Computed values

## SrZn<sub>2</sub>MnF<sub>8</sub> (I-4, #82)
r2SCAN+U results
shear modulus: 14.6 GPa
Young's modulus: 41.4 GPa
Poisson ratio: 0.41
density: 4.57 g/cm³
hydrostatic bulk modulus: 78.8 GPa
universal anisotropy index: 5.2